Calculated properties

LiLa2O3H (0 1 0) surface (No. 71), 3.7-Å-thick slab; HSE06; E_vac − E_CBM 1.0 eV